Simulation summary

* MoO2Cl2 on clean Ni(100), coverage 1.04 per nm², intact: rev-vdW-DF2 (remark: at best metastable, as a reacted form is lower in r2SCAN+rVV10) d_min(Mo_ads-Ni_surf) 2.47 angstrom